Calculated properties

Crystal & Functional & Remark & Result \\
\hline
tetragonal PbClF(001) grown on B1 MgO(100) & r2SCAN+rVV10 & - & ideal work of separation 0.35 J/m^2; smallest cross-interface atomic separation 2.83 Å; dipole-induced potential shift at the interface -0.06 eV \\
orthorhombic CuSe2(101) grown on TiO2(110) [P42/mnm] & r2SCAN+rVV10 & - & smallest cross-interface atomic separation 2.18 Å; dipole-induced potential shift at the interface -0.17 eV \\
tetragonal MoB(001)/hexagonal CdSe(10-10) stack & r2SCAN+rVV10 with HSE06 band edges & this method failed a lab check: a barrier's change between two metals on one substrate & n-type Schottky barrier 0.11 eV; p-type Schottky barrier 1.35 eV \\
CdS(0001) covered by ScIr & r2SCAN meta-GGA & - & γ_int -0.15 J/m^2 \\